Computed values

formula	symmetry	system	theory	remark	result
ZrTe2	-	2D sheet	PBE	-	vacuum work function 4.74 eV
A15 Ta3Sb	-	-	LDA	-	density of states within about 0.4 eV of the Fermi energy 0.448 states/eV per atom
RbLiS	P4/nmm	-	PBE+D3(BJ)	doubtful: it includes the strain energy of another functional's geometry	formation energy per atom -1.33 eV per atom
Ni2GeSi	P2_1	-	MACE-MPA-0 (machine-learned potential)	-	atomic volume 12.1 Å³/atom
LaYSc2O6	P-3m1	1/1 superlattice	MACE-MPA-0 (machine-learned potential)	-	incompressibility 142 GPa
TaInSeS	Pmm2	1 + 1 superlattice	WC	-	density of states within about 0.4 eV of the Fermi energy 0.362 states/eV per atom
Sr2TiRuO6	P4/mmm	-	LDA	doubtful	density of states within about 0.4 eV of the Fermi energy 0.352 states/eV per atom; maximum local spin moment 0.000 μ_B
InGaAl2P4	Pm	2/2 superlattice	PET-MAD-S 1.6+D3(BJ) (machine-learned potential)	-	atomic volume 21.4 Å³/atom
BiSbSeTe2	-	sheet, two layers, turned 180°, Te over Sb	PBE+D3(BJ)	-	lattice constant a 4.219 Å; mean NN distance 3.011 Å; out-of-plane distance between the outermost atoms 17.23 Å; vertical separation of the two layer centers 10.05 Å
MgCdSi2P4	I-4	-	LDA	-	direction-averaged hole mass m_h (harmonic mean) 0.341 m_e
Pd2SiGe	P2_1/c	2/2 superlattice	PBE	-	formation energy per atom -0.49 eV per atom
anti-K2NiF4-type Ca4P2O	-	-	PW91	doubtful: it includes the strain energy of another functional's geometry	formation energy per atom -1.81 eV per atom
B2CTe	-	2D sheet, bilayer, parallel stacking, B over B	PBEsol	doubtful	vacuum work function 2.93 eV
GeSb2Te4	-	2D sheet, bilayer, one layer rotated by 180°, Te directly above Sb	PBE	doubtful	ionization potential (IP) 3.94 eV
NbTaSi4	F222	-	r2SCAN	-	atomic volume 14.6 Å³/atom
MgZnSe2	Pmc21	3 + 3 superlattice	PBE0	-	theoretical electronic band gap 3.71 eV